r²SCAN gives La2PdGa3 (P63/mmc) a colour CIELAB (L*) of 83, a colour CIELAB (a*) of -2, a colour CIELAB (b*) of 2 and a colour CIELAB (C*) of 3.